Computed values

C_O near the a-HfO2/a-In3GaZn2O8 interface, a-In3GaZn2O8 side of interface 1, d = 0.5 Å; HSE06 (remark: one site in one model; shallow levels aren't counted; the defect moves or rebonds away from this site); stable charge across the gap of amorphous In3GaZn2O8 6 e
Mo (Im-3m), B-C pair (interstitial B and interstitial C), 108-site supercell; r2SCAN (remark: not checked against measurements; the interaction reaches far, so further shells and periodic images may matter; only an order of magnitude, with no vibrational entropy); log10 of the equilibrium pairing constant (the pairs' concentration over the product of the lone atoms', all per host atom, in dilute solution at 100 °C) 5.9; log10 of the equilibrium pairing constant (the pairs' concentration over the product of the lone atoms', all per host atom, in dilute solution at 400 °C) 3.6
indium gallium oxide (amorphous, 2 In per 1 Ga), In atom (bonded to 6 O at 2.10 to 2.43 Å), melt-quench model no. 5, without defects; r²SCAN with semicore states (remark: such values missed their lab check, which had only other elements; a learned potential made the glass); quadrupole coupling C_Q of ¹¹⁵In 255 MHz
t-Te, Au in an interstitial position, chemical potentials referenced to the elemental phases; rev-vdW-DF2 with HSE06 band edges (remark: an unsure finite-size correction; a lower state may be missing; not checked against measurements); formation energy with Fermi level in mid gap 0.96 eV; most stable charge with Fermi level in mid gap 1 e